Formula  Case  Method  Remark  Result
hydroxylated m-HfO2(-111) (2.3 terminal OH/nm², 2.3 bridging OH/nm²)  reaction MoF6 → MoF5* + F*, 1.31 nm² cell, gas at 10 Pa  transition-state theory on HSE06-D3(BJ)//r2SCAN+rVV10  r2SCAN+rVV10 missed its lab check on sticking probabilities; a higher saddle may lie on the way; an unconfirmed saddle; from a constrained structure, not a true saddle; includes a rearrangement of the surface; other bonds change too; the adsorbed and transition states count from slightly different forms of the surface; the adsorbed molecule has a nearly broken bond; the product can fall back, so it assumes a further step that takes 1 s  log10 of the net turnover frequency in s⁻¹ at 150 °C, neglecting competing reactions -1.6; log10 of the net turnover frequency in s⁻¹ at 250 °C, neglecting competing reactions -0.8; log10 of the net turnover frequency in s⁻¹ at 350 °C, neglecting competing reactions -0.3; log10 of the net turnover frequency in s⁻¹ at 450 °C, neglecting competing reactions 0.1
bare (100) face of TiN  reaction Ru(tmm)(CO)3 → Ru(tmm)(CO)2* + CO* (Ru(tmm)(CO)3 = tricarbonyl(trimethylenemethane)ruthenium) at a full inhibitor layer of pinacolborane (bound by HBpin → HBpin*; 2.2 per nm²), less one molecule per cell,, 1.78 nm² cell  rev-vdW-DF2//r2SCAN+rVV10  not checked against measurements; an unconfirmed saddle; its electronic state is in doubt; the inhibitors move aside, over an unknown barrier  transition-state energy referenced to the reactants at infinite separation -0.39 eV; barrier height measured from the adsorbed state 0.60 eV; inhibitor-induced shift in transition-state energy (inhibited minus uninhibited surface, each at its best site) -0.09 eV
amorphous SiO2 with 4.1 OH per nm²  reaction O-H* + Cu(dmap)2 → O-Cu(dmap)* + Hdmap (Cu(dmap)2 = bis(1-dimethylamino-2-propoxo)copper), 1.45 nm² cell, gas at 10 Pa  transition-state theory on ωB97M-V//r2SCAN+rVV10  r2SCAN+rVV10 missed its lab check on sticking probabilities; no saddle was found; one patch of a glass that a learned potential made; the slab has a lower form  log10 of the net turnover frequency in s⁻¹ at 150 °C, neglecting competing reactions 3.4; log10 of the net turnover frequency in s⁻¹ at 250 °C, neglecting competing reactions 4.1; log10 of the net turnover frequency in s⁻¹ at 350 °C, neglecting competing reactions 4.1; log10 of the net turnover frequency in s⁻¹ at 450 °C, neglecting competing reactions 4.1
bare W(110) surface  reaction SiH2(NEt2)2 → SiH(NEt2)2* + H* (SiH2(NEt2)2 = bis(diethylamino)silane) at a full inhibitor layer of aniline (bound by aniline → C6H6N* + ½ H2; 2.7 per nm²), less one molecule per cell,, 1.48 nm² cell, gas at 10 Pa  transition-state theory on optB88-vdW//r2SCAN+rVV10  not checked against measurements; an unconfirmed saddle; with estimated vibrations  Arrhenius activation energy of the surface reaction starting from the adsorbed state at 250 °C 0.00 eV; log10 of the first-order rate constant for reaction of the adsorbed species, in s⁻¹, at 250 °C 13.0; log10(k_rev/s⁻¹) at 250 °C 12.4; log10 γ (γ = reaction probability per collision) at 250 °C 0.0